Computed values

## diamond(111) fully terminated by H, one H per top-layer C atom, ordered monolayer of the alkene C14H28 (C-H* + R-CH=CH2 → C-CH2CH2R*, R = dodecyl)
rev-vdW-DF2 results
remark: this kind of calculation missed its lab check
packing density with the lowest energy per molecule (out of 3.65, 4.56 and 5.21): 4.56 molecules/nm²

## platinum at the coincidence-lattice interface of copper (111) with the titanium-terminated (111) face of TiN, 1 solute per 0.66 nm², 4:3 surface unit cell match, twist angle 30°, TiN strain -2.4% and -2.4%
DFT (r2SCAN) results
remark: this method missed its lab check; an idealized interface, with no sites tried inside the TiN; the conductor would break within itself first
Rice-Wang change in the work of separation per solute atom (negative if embrittling) (solute on the TiN fracture surface): -0.01 eV
change in the work of separation per area (solute on the TiN fracture surface): 0.00 J/m²

## Langmuir–Hinshelwood step Si2H6* + Cl* → SiH3SiH2* + HCl* on Cl-precovered (9.1 Cl per nm²), Si-terminated NbSi2(10-12), 1.53 nm² of surface per periodic cell
r²SCAN+rVV10//rev-vdW-DF2 results
remark: the same calculation in rev-vdW-DF2 missed its lab check on clean surfaces' barriers; the surface itself rearranges; the layer rearranges into a lower form than its reference; the layer rearranges into a higher form than its reference, and a lower one may exist; an adsorbed state may be short-lived; the layer has a lower arrangement that the search missed; the barrier may be too high, as the path starts above the reactants' lowest state; the search may have missed a lower arrangement of the layer; may include a further rebuilding of the surface
reverse activation barrier from the separately adsorbed products: 0.99 eV

## ordered Mg0.75Cd0.25Te (P-43m), Al interstitial, chemically ordered alloy
G₀W₀@r²SCAN + r²SCAN+rVV10 relaxation energies results
remark: a lower state may be missing; spin-orbit coupling matters here, and is left out; a charge may not be stable; the host's gap may be too narrow; not converged with the cell's size; not checked against measurements
transition level above valence band (+1/0): 2.84 eV
transition level above valence band (0/-1): 2.76 eV

## C-type Y2O3, Ca-for-Y substitution, charge 0, spin 1/2, on the Y site with 6 O at a mean 2.28 Å, about C1 symmetry, nucleus: O with 3 Y at 2.30 to 2.53 Å and 1 Ca at 2.52 Å, with the most spin
PBEsol on HSE06 geometries results
remark: a lower, rearranged state exists
isotropic ¹⁷O hyperfine coupling a: -15.7 MHz
axial ¹⁷O hyperfine coupling b (A∥ = a + 2b): -68.6 MHz
quadrupole coupling eQVzz/h of ¹⁷O: -8.33 MHz
net spin on the atom (in its Voronoi cell): 0.480 electrons

## O_i in low-density a-InGaZnO4 (ρ = 5.53 g/cm³), site hosting a peroxide anion at net defect charge 0, cation–O distances 1.87 Å (Ga) and 1.95 Å (Zn) for one atom, 1.96 and 2.19 Å (both Zn) for the other
DFT (r2SCAN) results
remark: a learned potential made the glass; not checked against measurements, and a related check on crystals missed; the RPA puts such levels lower in energy; one site in one model; includes a lasting rearrangement of the glass
transition level below conduction band (0/-2): 1.39 eV

## reaction MoH2(cyclo[CCHCHCHCH])(Cp)* → MoH2(Cp)* + cyclo[CCHCHCHCH]* on Si-terminated Mo5Si3(110)
r²SCAN+rVV10//rev-vdW-DF2 results
remark: this method puts whole depositions too far uphill
reaction energy (each species adsorbed separately): -1.06 eV

## SiGe (F-43m) with Se on 3.12% of the Si sites (7.3×10²⁰ cm⁻³), ordered alloy, periodic array of neutral dopants, at the undoped r2SCAN lattice, site symmetry -43m, no spin-orbit coupling
TASK on r²SCAN geometries results
remark: not checked against measurements
theoretical band gap of the undoped host: 1.105 eV